First-principles data

Compound & Space group & System & Functional & Remark & Result \\
\hline
Ba2Si3O8 & P21/c & vacant O site, Wyck. 4e, frac. coords [0.23, 0.23, 0.48] & r²SCAN with HSE06 band edges & further charges may be stable & emission linewidth at 300 K for electron capture by the +1 charge state 0.78 eV \\
O3-NaRhO2 & R-3m & substitutional Ca on the Na site & r²SCAN with HSE06 band edges & further charges may be stable & 300 K emission peak width (FWHM) for capture of a VBM hole by the 0 charge state 0.55 eV \\